We ran hybrid DFT (HSE06) on the (11-20) surface of IrSb (space group P63/mmc) (10.0 Å film) and found that its work function Φ is 5.1 eV.
When the (100) face of Pt₂CoW (space group I4/mmm, no. 139) (5.7 Å film) is calculated with BEEF-vdW (remark: doubtful: it includes the strain energy of another functional's geometry), the specific surface energy is 2.5 J m-2.
When the (112̄0) face of AgBaF₆ (space group R3̄m, no. 166) (11.3 Å film) is calculated with DFT (PBEsol), the specific surface energy is 0.1 J m-2.
We ran HISS on Ca₂Ge₃O₈ (space group C2/m, no. 12) and found that its calculated E_gap is 6.1 eV.
When the (101) face of Zr₅Sc₄ (space group I4/mmm, no. 139) (8.1 Å film) is calculated with hybrid DFT (HSE06), the density of states N(E) averaged over approximately EF ± 0.2 eV is 0.841 states/eV per atom.
In experiments on SiO2 (amorphous), the ionisation energy is 9.4 eV. We ran SCAN on the (001) face of alpha-cristobalite SiO₂ (space group P4₁2₁2, no. 92) (8.8 Å film) and found that its VBM depth below vacuum is 8.4 eV.
When the (110) surface of RbSb2 (space group C2/m) (4.0 Å film) is calculated with DFT (r2SCAN), the calculated E_gap is 0.0 eV.
When the (100) face of Zr₄N₃ (space group I4/mmm, no. 139) (4.5 Å film) is calculated with r²SCAN+D3(BJ), the specific surface energy is 1.9 J m-2.
When As substituting for Nb (site 1 of 2) in NbSe2 (space group P63/mmc) (1 in 12) is calculated with r²SCAN+D3(BJ), the a is 3.511 Å, the unit cell dimension c is 24.72 Å, the mean distance between the dopant and its 6 nearest neighbours is 2.592 Å and the volumetric strain based on volume per atom is 1.317 %.
We ran DFT (r2SCAN) on the (110) face of Cu₂NiIr (space group P4mm, no. 99) (7.4 Å film) and found that its specific surface energy is 2.3 J m-2.
We ran DFT (r2SCAN) on a neutral Ni-on-Ti antisite in BaTiNiAs2 (space group I-4m2) (25-atom cell) (remark: doubtful: the moment doesn't fit the electron count, so bands are partly filled on this k-mesh) and found that its M_tot per cell is 3.375 μ_B and its maximum spin magnetic moment on a single atom is 0.678 μ_B.
We ran optB88-vdW on the (101̄0) face of AuPd₂Pt (space group R3̄m, no. 166) (8.0 Å film) and found that its calculated E_gap is 0.0 eV.